Calculated properties

PbTiTaO$_{6}$ (P$\bar{3}$1c) by DFT-r2SCAN → N(E$_{F}$) including spin-orbit coupling 0.40 per eV per atom
Sr$_{2}$Pt$_{2}$Zn (Immm) by DFT-r2SCAN → N(E$_{F}$) including spin-orbit coupling 0.42 per eV per atom
Y$_{3}$Pt$_{8}$Cu (R3m) by DFT-r2SCAN → N(E$_{F}$) including spin-orbit coupling 0.58 per eV per atom, atomisation energy per atom including spin-orbit effects 5.72 eV/atom
SrPtSn (P2$_{1}$/c) by DFT-r2SCAN → N(E$_{F}$) including spin-orbit coupling 0.19 per eV per atom
ScAuSi (P$\bar{6}$2m) by DFT-r2SCAN → N(E$_{F}$) including spin-orbit coupling 0.22 per eV per atom
HfMnFe (Imma) by DFT-r2SCAN → N(E$_{F}$) including spin-orbit coupling 0.58 per eV per atom, atomisation energy per atom including spin-orbit effects 4.79 eV/atom
Hf2ZnSb (P21/m) by DFT-r2SCAN → N(E$_{F}$) including spin-orbit coupling 0.44 per eV per atom
CaRuIrAs$_{2}$ (I$\bar{4}$m2) by DFT-r2SCAN → N(E$_{F}$) including spin-orbit coupling 0.37 per eV per atom
Ta4Sb (I4/m) by DFT-r2SCAN → N(E$_{F}$) including spin-orbit coupling 0.59 per eV per atom
Pd$_{5}$Pt$_{4}$In$_{4}$ (I4/m) by DFT-r2SCAN → N(E$_{F}$) including spin-orbit coupling 0.41 per eV per atom
Ta$_{2}$BC (Cmcm) by DFT-r2SCAN → N(E$_{F}$) including spin-orbit coupling 0.33 per eV per atom, atomisation energy per atom including spin-orbit effects 7.95 eV/atom
Co2Pt (I41/amd) by DFT-r2SCAN → N(E$_{F}$) including spin-orbit coupling 0.85 per eV per atom, atomisation energy per atom including spin-orbit effects 4.89 eV/atom